fibrous red phosphorus (P), P_i defect / r2SCAN+rVV10 with HSE06 band edges / unpaired electron count at charge +1 0.00 / unpaired electron count at charge 0 1 / unpaired electron count at charge -1 0.00
ZnBaAsF in P4/nmm, F_As defect, growth conditions most conducive to defect formation / r2SCAN with HSE06 band edges (remark: further charges may be stable) / defect formation energy E^f for a mid-gap Fermi level 2.21 eV
Al8NiSc2 in P4/mmm, (001)-oriented surface, terminated by 2 Al over ScAl / DFT (r2SCAN) / workfunction 4.40 eV
IrLaBa3O6 in R-3c, (10-11)-oriented surface, terminated by a half-occupied layer of Ir over O / DFT (r2SCAN) / energy separation of unfilled surface states below the conduction-band bottom 1.78 eV / mean in-plane tensile surface stress -0.7 N/m
AgBaSb in P63/mmc, Te_Sb defect, growth conditions most conducive to defect formation / r2SCAN+rVV10 with HSE06 band edges / defect formation energy E^f for a mid-gap Fermi level 1.31 eV
Zn2SiO5 in Imm2, (010) surface, ending in 2 O over 2 Zn / DFT (r2SCAN) / position of filled surface states above the valence band edge 0.11 eV / mean in-plane tensile surface stress 0.5 N/m
AlYSr2Te5 in Cmc21, Li_Sr defect, 4a (0, 0.12, 0.36), allowed μi giving the lowest defect ΔHf / r2SCAN+rVV10 with HSE06 band edges / defect formation energy E^f for a mid-gap Fermi level 0.55 eV
AuKS5 in Ibam, (010)-oriented surface, terminated by a half-occupied layer of K over AuS2, from the bulk band edges / DFT (r2SCAN) / IP 4.53 eV
rhombohedral lithium tantalate in R3c, migration of the vanadium interstitial, q=+2, unpaired electrons: 3 / hybrid DFT (HSE06) / 3D migration energy barrier Em 2.55 eV
tetragonal AuCsI3 perovskite, (101)-oriented surface, terminated by a half-occupied layer of Cs over 2 I, from the bulk band edges / hybrid DFT (HSE06) / electron affinity χ 5.19 eV
Al2PtY in Cmcm, (010)-oriented surface, terminated by Y over 2 Al / DFT (r2SCAN) / out-of-plane displacement of outer yttrium atoms (positive away from the slab centre) -0.13 Å
SmSeO3Cl in Pnma, S_Cl defect / r2SCAN with HSE06 band edges / spectral width of the emission at T = 300 K (e⁻ capture, initial q = 0) 0.55 eV
rubidium tetrafluoroberyllate in Pnma, (100)-oriented surface, terminated by Rb over F, from the bulk band edges / DFT (r2SCAN) / electron affinity χ -0.63 eV
Sn2VNb3C2 in P3m1, (0001)-oriented surface, terminated by V over C / DFT (r2SCAN) / workfunction 4.42 eV
Ir3Ta2MgSb3 in Cc, V_Ir defect, 4a site at (0.36, 0.41, 0.11) / hybrid DFT (HSE06) / (+1/0) thermodynamic transition level above the valence band edge 1.28 eV / (+1/0) thermodynamic transition level below the conduction band edge 0.24 eV
Al2EuGe in Pnma, (100)-oriented surface, terminated by EuAl over Ge / DFT (r2SCAN) / workfunction 3.30 eV
Pr2Tl in Pmmn, (100) surface, ending in Pr2Tl over Pr2Tl / DFT (r2SCAN) / mean in-plane tensile surface stress 1.0 N/m
InRu4Zr3 in R-3m, (01-12)-oriented surface, terminated by ZrIn over 2 Ru / DFT (r2SCAN) / workfunction 3.79 eV
BaGa2Se4 in Cccm, self-trapped hole / r2SCAN+rVV10 (remark: no self-trapped carrier was found) / self-trapping energy 0.00 eV
TmAcWO6 in P312, Mn on W's site / hybrid DFT (HSE06) (remark: 4f levels left out) / (+2/+1) thermodynamic transition level above the valence band edge 0.03 eV / (+2/+1) thermodynamic transition level below the conduction band edge 4.65 eV / (+1/0) thermodynamic transition level above the valence band edge 0.51 eV / (+1/0) thermodynamic transition level below the conduction band edge 4.16 eV / (0/-2) thermodynamic transition level above the valence band edge 1.43 eV / (0/-2) thermodynamic transition level below the conduction band edge 3.24 eV
cesium yttrium pyrophosphate in P21/c, (110)-oriented surface, terminated by O over CsO and Cs / DFT (r2SCAN) / specific surface energy 0.51 J m⁻²
BaSb2B2O7 in R32, Sm on Sb's site, in the growth that favours it most / r2SCAN with HSE06 band edges / energy of formation for net charge +2 with the electron chemical potential at the VBM 2.53 eV / energy of formation for net charge +1 with the electron chemical potential at the VBM 2.00 eV / energy of formation for net charge 0 with the electron chemical potential at the VBM 2.57 eV
HfO2 in Pca21, N on O's site next to Si on Hf's site / PBE0 (remark: some electrons of N_O–Si_Hf(-3) may be the host's own) / pair binding energy (> 0 is attractive) for N_O^-1 + Si_Hf^-2 -> (N_O-Si_Hf)^-3 -0.34 eV
URuSb2 in P4/nmm, (100) surface, ending in URuSb2 over URuSb2 / DFT (r2SCAN) / sphere-integrated magnetisation of the outermost uranium atoms 2.31 μ_B